{"compound": "cubic Pt2SnY", "space_group": "Fm-3m, no. 225", "method": "GGA-PBEsol", "calculated energy band gap [eV]": 0.00}